DFT results

compound	space group	case	theory	result
GaAl$_{2}$N$_{3}$	Cc, monoclinic	at 300 kelvin	r2SCAN	phonon thermal conductivity (κ$_{ph}$) 97 W/mK; lattice thermal conductivity κ$_{pure}$ of isotopically pure material 100 W/mK; lattice thermal conductivity κ$_{L}$ for 100 nm grains 27 W/mK; thermal diffusivity α (lattice only) 40 mm²/s; volumetric heat capacity at constant volume 2.44 MJ/(m³ K); C$_{v}$-weighted anharmonic phonon linewidth as % of frequency 0.27
BaAg2GeS4	I-42m	-	r2SCAN	largest electro-optic tensor element r$_{ij}$ 3.00 pm/V; maximum electro-optic figure of merit n³r 43.5 pm/V; highest n³r normalized by the relative permittivity in the field direction 4.09 pm/V